First-principles data

Compound  Space group  Case  Method  Lattice constant a [angstrom]  Length of lattice vector c [angstrom]  Mass density [g cm⁻³]  Mean distance to the closest neighbouring atom [angstrom]  Shortest S–neighbor distance in the first coordination shell [angstrom]  Longest S–X distance (X = first-shell neighbor) [angstrom]  experiment
GeS  R3m, No. 160  +0.75% (0001) biaxial strain  LDA  3.765  9.287  4.575  2.558  2.558  2.788  unstrained GeS (amorphous): density 3.31 g/cm³ (freshly precipitated powder)